Calculated properties

Compound; Space group; System; Method; Remark; Result
MgCdGe₂P₄; I-4; substitutional Se on the P site, on 1 of 16 sublattice sites; r²SCAN; -; "a-axis length 5.762 Å; length of lattice vector c 10.86 Å; ⟨d⟩ from the doped site to its 4 NNs 2.605 Å; per-atom volume change ΔV/V_0 1.317 %"
Cu₅Si; P-62m; -; GGA-PBEsol; -; formation energy -0.09 eV per atom
MgCd₃ZnS₃Se₂; Cm; -; HSE; -; volume per atom 25.1 Å³/atom
La₃Pd₂Sn₄; C2/m; (010) facet, 9.4 Å thick film; r²SCAN+SOC; doubtful: it includes the strain energy of another functional's geometry; γ_surf 0.98 J/m²